Calculated properties

BaHgIn (space group C2/m, no. 12); r²SCAN; theoretical E_g 0.00 eV
Be2Cd3SSe4 (space group I-4m2, no. 119), -3% isotropic strain within the (001) plane; HSE06; theoretical E_g 1.87 eV
TaVO4 (space group Pmc21, no. 26); GGA-PBEsol; D_calc 6.849 g cm⁻³; mean nearest-neighbour (NN) spacing 1.948 Å; lattice parameter along the a axis 3.016 Å; b 4.898 Å; unit cell dimension c 9.713 Å; average distance from the Ta site to its 6 nearest neighbors 1.992 Å
Hf3S4Se2, two-dimensional crystal; HSE06@PBE; electron affinity χ 4.70 eV
Mn3Fe4Co (space group P2/m, no. 10); BEEF-vdW (remark: doubtful: it includes the strain energy of another functional's geometry); formation enthalpy 0.11 eV/atom
Cs2ZnI4 (space group P21/m, no. 11); PET-MAD-S 1.6+D3(BJ) (machine-learned potential); formation enthalpy -1.59 eV/atom
V2GaGe (space group P63/mmc, no. 194); r²SCAN; D_calc 6.498 g cm⁻³; mean nearest-neighbour (NN) spacing 2.470 Å; lattice parameter along the a axis 3.378 Å; unit cell dimension c 12.63 Å; average distance from the Ge site to its 6 nearest neighbors 2.428 Å
CoPd3 (space group P4/nmm, no. 129); BEEF-vdW (remark: doubtful); largest single-site spin moment (m_max) 1.846 μ_B; vs expt.: CoPd3 (phase not stated): ordered moment 1.92 μB (for Co, neutron diffraction)